DFT results

compound; symmetry; system; method; ionisation energy [eV]
GeP; C2/m; sheet, 1 layer; PBE+D3; 5.87